Formula  Symmetry  Method  ΔH_f [eV per atom]
orthorhombic RuB4  Pnnm  DFT-PBE  0.00